compound & system & theory & remark & result \\
\hline
bare Si(100) slab with p(2×2) dimer buckling & F atom (in C2F3O2; bonded to C; one of 3 alike) of reacted CF3COOH (split into C2F3O2 (on Si) and H (on Si)), adsorbate coverage of 0.85 per nm² & r2SCAN ΔSCF on r2SCAN+rVV10 geometries & not checked against measurements; other products may be lower & E$_B$(F 1s) − E$_B$(F 1s, F bonded to C in CF$_3$COOH gas) -2.06 eV; initial-state contribution to the F 1s core-level shift relative to F bonded to C in gas-phase CF$_3$COOH -0.49 eV; final-state contribution to the F 1s core-level shift relative to F bonded to C in gas-phase CF$_3$COOH -1.57 eV \\
Ru(0001)-p(2×2)-O (θ = 1/4, hcp sites) & F atom (in FN; bonded to N) of reacted NF3 (split into FN (on Ru) and 2 × F (on Ru)), adsorbate coverage of 0.99 per nm² & RPBE ΔSCF on r2SCAN+rVV10 geometries & not checked against measurements; other products may be lower & F 1s binding energy shift relative to F bonded to N in gas-phase NF$_3$ (work function of the adsorbate-free surface added) -5.36 eV \\
(101) surface of α-cristobalite SiO$_2$ with a single-silanol density of 4.9 nm⁻² & F atom (in F4HW; bonded to W; accepting an H bond from O; one of 4 alike) of the adsorbed product of the step O-WF5* + Si2H6 → O-WHF4* + SiH2(SiH3)F (earlier: WF6 binds at O-H and loses F as HF), adsorbate coverage of 0.61 per nm² & PBEsol ΔSCF on r2SCAN+rVV10 geometries & not checked against measurements; the product may have lower forms; less sure, as electrons probably drifted into a level that the hole pulls down & E$_B$(F 1s) − E$_B$(F 1s, F bonded to W in WF$_6$ gas) -2.39 eV \\
clean α-Al$_2$O$_3$(0001) & F atom (bonded to W, and to Al of the surface; F-W 2.09 Å, F-surface Al 1.80 Å) of intact adsorbed WF6, adsorbate coverage of 0.73 per nm² & r2SCAN ΔSCF on r2SCAN+rVV10 geometries & not checked against measurements; partly dissociated, with a bond stretched by over 18%; at best metastable, as a reacted form is lower; a bond of the surface opens & E$_B$(F 1s) − E$_B$(F 1s, F bonded to W in WF$_6$ gas) -1.74 eV; initial-state contribution to the F 1s core-level shift relative to F bonded to W in gas-phase WF$_6$ -1.09 eV; final-state contribution to the F 1s core-level shift relative to F bonded to W in gas-phase WF$_6$ -0.65 eV \\
bare monoclinic HfO2(-111) & F atom (bonded to 2 Hf of the surface) of reacted NF3 (split into NO (with O from the slab, with no bond to the surface) and 3 × F (on Hf)), coverage 0.76 per nm² & HSE06 ΔSCF on r2SCAN+rVV10 geometries & not checked against measurements; other products may be lower & E$_B$(F 1s) − E$_B$(F 1s, F bonded to N in NF$_3$ gas) -4.48 eV \\
Mo(110) (clean surface) & F atom (bonded to C; one of 3 alike) of intact adsorbed hexafluorobutadiene, adsorbate coverage of 0.89 per nm² & PBEsol ΔSCF on r2SCAN+rVV10 geometries & not checked against measurements; at best metastable, as a reacted form is lower & F 1s binding energy shift relative to F bonded to C in gas-phase C$_4$F$_6$ (1.31 Å from its heavy neighbor), with the adsorbate-free surface's work function added -3.98 eV \\